Calculated properties

| Crystal | Space group | System | Method | Result |
|---|---|---|---|---|
| Ta5Mo3 | I4mm | - | HISS | DOS within ~0.4 eV of EF 0.718 states/eV per atom |
| Zr2PbO2 | I4/mmm | - | HSE06 | DOS within ~0.4 eV of EF 0.360 states/eV per atom |
| Sr2Cu4GeP3 | P-4m2 | neutral copper-site vacancy (VCu) (site 2 of 3), calculated in a cell of 40 atoms | r2SCAN | DOS within ~0.4 eV of EF 0.320 states/eV per atom |
| ordered Ge0.5Si5.5C | Cm | boron dopant on a carbon site (BC) (site 1 of 2), site fraction 1/6 | HSE06 | DOS within ~0.4 eV of EF 0.072 states/eV per atom |
| Zr8Ga4CN3 | P-3m1 | neutral nitrogen-site vacancy (VN) (site 2 of 2), calculated in a cell of 48 atoms | r2SCAN | DOS within ~0.4 eV of EF 0.396 states/eV per atom |
| MgAg3Ga3 | R-3 | neutral silver on the magnesium site (AgMg), calculated in a cell of 28 atoms | r2SCAN | DOS within ~0.4 eV of EF 0.234 states/eV per atom |
| ordered Hf1.5Ti1.5Al0.75In0.25 | Fmm2 | - | PBEsol | DOS within ~0.4 eV of EF 0.986 states/eV per atom; Hf3Ti3Al2–Hf3Ti3In2 mixing energy (Pmm2 endmembers as reference) 5.231 meV atom⁻¹ |
| Sr2TiRuO6 | Fm-3m | lanthanum dopant on a strontium site (LaSr), site fraction 1/8 | HISS | DOS within ~0.4 eV of EF 0.052 states/eV per atom; DOS spin polarization near EF -100 %; net spin magnetic moment per cell 7 μB; largest local spin magnetic moment μ_spin 1.208 μB |
| HfWSi2C4 | P3m1 | N substituting for C (next to 4 Si), 1 in 16 | v2-sregTM | DOS within ~0.4 eV of EF 0.371 states/eV per atom |
| Au5In3 | Cmcm | neutral H interstitial, 32-atom cell | vdW-DF-cx | DOS within ~0.4 eV of EF 0.318 states/eV per atom |
| InCoF6 | R-3 | - | PBEsol | DOS within ~0.4 eV of EF 0.485 states/eV per atom; DOS spin polarization near EF -96.64 %; largest local spin magnetic moment μ_spin 3.087 μB |
| HfPtAl | P-62c | - | rMS-RPBEl | DOS within ~0.4 eV of EF 0.400 states/eV per atom |